DFT results

DFT-r2SCAN gives triclinic Fe13Ge2(010) [P-1] a work function Φ of 4.3 eV.

r2SCAN+U gives trigonal CrSnAsO6 [P312] a highest magnetic moment on any atom of 2.37 μB, a net magnetization of 0.00 T and a FM stabilisation energy against the most favourable competing order of -7 meV per magnetic atom.

DFT-r2SCAN predicts that hexagonal CaB2C6 [P6/mmm] has an atomic volume of 11 Å³ per atom.

HSEsol predicts that alpha-beryllium monoxide has a magnetization M of 0.0 Bohr magnetons per atom.